Calculated properties

C6H4N2O (P2_1/c), at 1 GPa
functional: HSE06+D3
calculated lowest direct bandgap: 3.521 eV

Pb3SnTe4 (C2/m)
functional: PBEsol
calculated lowest direct bandgap: 0.401 eV